We ran r²SCAN+rVV10 on a (101)-oriented surface of LiMgMnIn$_{12}$Ga$_2$As$_{16}$ in C2 and found that its surface energy γ is 0.71 J/m².